Calculated properties

Ni7(PO4)6 (P-1) by a test of r2SCAN+U's magnetic order (no splitting calculated) (remark: not an altermagnet) => mean altermagnetic spin-splitting energy calculated with the HSE06 hybrid functional 0.000 eV